Simulation summary

We ran a mean-field microkinetic model on rev-vdW-DF2 (worse than guessing on published processes) on thermally activated ALD of molybdenum on Mo(111) with [Mo(η6-PhEt)2] in the first half-cycle and O$_{3}$ in the second (doses: 10 Pa for 2 s then 100 Pa for 10 s, with 5 s purges, PhEt: ethylbenzene) (remark: this model missed its lab check; the growth of metal is probably false, as such processes give oxides; the precursor already loosens a ligand as it lands; the model has no sink for the precursor's carbon, so any that stays limits growth; saturation is unsure, as dense layers rebuild the surface; by-products leave only because the model's crowding weakens their binding; self-limited growth, with solid MoO2 favoured) and found that its net GPC (Mo, 300 °C) is 20 atoms/nm².